First-principles data

clean Ir(111), reaction F* + H* → HF (ligand's removal by adsorbed hydrogen; following HF → F* + H*), 1.02 nm² cell; r2SCAN+rVV10; transition-state interatomic distance of the H–F bond made in the reaction: 1.31 angstrom; length of the shortest of 3 scissile H–Ir bonds in the TS geometry: 1.78 angstrom; TS bond length r(H–Ir), longest of 3 bonds broken in the reaction: 3.67 angstrom; transition-state interatomic distance of the F–Ir bond broken in the reaction: 2.12 angstrom; lower bound on the size of the imaginary frequency along the reaction coordinate at the TS: 1040 cm^-1
methylated amorphous SiO<sub>2</sub> as a model for SiOCH, with 2.8 Si–CH<sub>3</sub> nm⁻² and 1.4 OH nm⁻², reaction O-H* + MoOF4 → O-MoOF3* + HF, 1.45 nm² cell; r2SCAN+rVV10 (remark: one patch of a glass that a learned potential made; the slab may have a lower form); d<sub>TS</sub>(H–F) of the bond formed in the reaction: 1.17 angstrom; d<sub>TS</sub>(Mo–O) of the bond formed in the reaction: 2.06 angstrom; O–H separation at the saddle point for the bond that breaks: 1.19 angstrom; Mo–F separation at the saddle point for the bond that breaks: 2.17 angstrom; lower bound for the imaginary normal-mode frequency of the first-order saddle point: 662 cm^-1; ΔE<sub>ZPE</sub> of the transition state with respect to the isolated reactants: -0.07 eV
amorphous HfO2 with 6.7 OH per nm², reaction O-H* + WF6 → O-WF5* + HF, 1.19 nm² cell; r2SCAN+rVV10 (remark: one patch of a glass that a learned potential made); d<sub>TS</sub>(H–F) of the bond formed in the reaction: 1.05 angstrom; d<sub>TS</sub>(W–O) of the bond formed in the reaction: 1.79 angstrom; O–H separation at the saddle point for the bond that breaks: 1.35 angstrom; W–F separation at the saddle point for the bond that breaks: 2.50 angstrom; lower bound for the imaginary normal-mode frequency of the first-order saddle point: 119 cm^-1; ΔE<sub>ZPE</sub> of the transition state with respect to the isolated reactants: 0.00 eV
a-Si<sub>3</sub>N<sub>4</sub> with 4.3 F/nm² and 4.3 NH/nm², reaction N-H* + MoF6 → N-MoF5* + HF, 1.16 nm² cell; r2SCAN+rVV10 (remark: one patch of a glass that a learned potential made; the slab has a lower form); d<sub>TS</sub>(H–F) of the bond formed in the reaction: 1.10 angstrom; d<sub>TS</sub>(Mo–N) of the bond formed in the reaction: 2.08 angstrom; N–H separation at the saddle point for the bond that breaks: 1.33 angstrom; lower bound for the imaginary normal-mode frequency of the first-order saddle point: 419 cm^-1
hydroxylated monoclinic ZrO2(-111), with 4.5 bridging OH per nm², reaction O-H* + WF6 → O-WF5* + HF (first ligand exchange), 1.33 nm² cell; r2SCAN+rVV10 (remark: other bonds change too); TS bond length of the new H-F bond: 1.11 angstrom; TS bond length of the new W-O bond: 1.91 angstrom; saddle-point distance R(O···H) of the bond broken in the reaction: 1.25 angstrom; saddle-point distance R(W···F) of the bond broken in the reaction: 2.24 angstrom; lower limit for the imaginary reaction-coordinate frequency of the activated complex: 584 cm^-1
amorphous TiO<sub>2</sub> with 4.1 OH nm⁻² after the reaction O-H* + MoOF<sub>4</sub> → O-MoOF<sub>3</sub>* + HF, reaction MoOF3* + H2 → MoHOF2* + HF, 1.46 nm² cell; r2SCAN+rVV10 (remark: one patch of a glass that a learned potential made); d<sub>TS</sub>(H–F) of the bond formed in the reaction: 1.16 angstrom; d<sub>TS</sub>(Mo–H) of the bond formed in the reaction: 1.90 angstrom; H-H distance at the transition state, for a bond that the reaction breaks: 1.01 angstrom; Ti–F separation at the saddle point for the bond that breaks: 2.18 angstrom; Mo–F separation at the saddle point for the bond that breaks: 2.47 angstrom; lower bound for the imaginary normal-mode frequency of the first-order saddle point: 24 cm^-1
OH-terminated disordered RuO<sub>2</sub> layer on Ru(0001) at 3.8 OH/nm², modelling native ruthenium oxide, reaction O-H* + MoF6 → O-MoF5* + HF, 1.57 nm² cell; r2SCAN+rVV10 (remark: a structure isn't fully relaxed; one patch of a glass that a learned potential made; the reference surface relaxed to a lower form); d<sub>TS</sub>(H–F) of the bond formed in the reaction: 1.06 angstrom; d<sub>TS</sub>(Mo–O) of the bond formed in the reaction: 1.86 angstrom; O–H separation at the saddle point for the bond that breaks: 1.31 angstrom; Mo–F separation at the saddle point for the bond that breaks: 2.42 angstrom; lower bound for the imaginary normal-mode frequency of the first-order saddle point: 191 cm^-1; ΔE<sub>ZPE</sub> of the transition state with respect to the isolated reactants: -0.10 eV
amorphous InGaZnO<sub>4</sub> with 6.9 OH/nm², reaction O-H* + O-WF5* → (O)2WF4* + HF (later ligand exchange; following O-H* + WF6 → O-WF5* + HF; the grafted W is bonded to one O and one OH of the surface), 1.16 nm² cell; r2SCAN+rVV10 (remark: one patch of a glass that a learned potential made); transition-state interatomic distance of the H–F bond made in the reaction: 1.05 angstrom; transition-state interatomic distance of the O–H bond broken in the reaction: 1.35 angstrom; transition-state interatomic distance of the W–F bond broken in the reaction: 2.37 angstrom; lower bound on the size of the imaginary frequency along the reaction coordinate at the TS: 282 cm^-1
amorphous Ta<sub>2</sub>O<sub>5</sub> with 4.7 OH/nm², reaction O-H* + MoOF4 → O-MoOF3* + HF, 1.27 nm² cell; r2SCAN+rVV10 (remark: one patch of a glass that a learned potential made; the slab has a lower form); d<sub>TS</sub>(H–F) of the bond formed in the reaction: 1.04 angstrom; d<sub>TS</sub>(Mo–O) of the bond formed in the reaction: 1.82 angstrom; O–H separation at the saddle point for the bond that breaks: 1.35 angstrom; Mo–F separation at the saddle point for the bond that breaks: 2.37 angstrom; lower bound for the imaginary normal-mode frequency of the first-order saddle point: 36 cm^-1; ΔE<sub>ZPE</sub> of the transition state with respect to the isolated reactants: 0.02 eV